DFT results

| Crystal | Symmetry | Case | Method | Remark | Result |
|---|---|---|---|---|---|
| CaSnSb2O8 | Cmmm | - | PBEsol | doubtful: it relaxed to a cell whose proportions differ from the given one's by over 8% | transverse elastic wave velocity in the polycrystal 3.627 km s⁻¹; elastic Debye temperature θ_D 519.0 K |
| CaIn4Bi2 | C2/m | - | r2SCAN | - | density of states within about 0.2 eV of the Fermi energy 0.468 states/eV per atom; G_Hill 12.01 GPa; VRH-averaged elastic modulus E 32.35 GPa; polycrystalline Poisson's ratio ν (Hill average) 0.347; longitudinal sound speed in the polycrystalline material 2.594 km s⁻¹; transverse elastic wave velocity in the polycrystal 1.257 km s⁻¹ |
| CuIn | P63/mmc | -1.5% uniaxial strain along [1-100] | HSE06 | doubtful: the k-mesh, or the interpolation on it, may be too coarse | E_strained − E_unstrained 1.201 meV atom⁻¹; σ (uniaxial, tension positive) -1.122 GPa |
| ordered Mg0.75Hg0.25Te | P-43m | +3% uniaxial strain parallel to [001] | DD-RSH-CAM | - | theoretical bandgap 2.3 eV |